formula & symmetry & case & method & remark & result \\
\hline
cubic Ca$_{6}$Cd$_{2}$N & Fm-3m, no. 225 & ε$_{biax}$ = +0.5% in the (111) plane & BEEF-vdW & - & volume per atom 29.8 A^3/atom \\
monoclinic In$_{5}$GaSe$_{6}$ & Cm, no. 8 & - & PET-OMAD-S+D3(BJ) (machine-learned potential) & without LO-TO splitting & maximum zone-center phonon frequency (no LO-TO splitting) 259 cm-1 \\
Zr2V2Ge3 & C2/m & - & PET-OMAD-S (machine-learned potential) & - & lowest ω$_{opt}$(Γ) (< 0 if imaginary) 90.66 cm-1 \\
Ag$_{7}$O$_{12}$Pr & Im$\bar{3}$ & under uniaxial strain of +0.75% in the [110] direction & SevenNet-l3i5 (machine-learned potential) & - & E(ε) − E(0) -1.851 meV per atom; uniaxial stress (tension positive) -1.416 GPa \\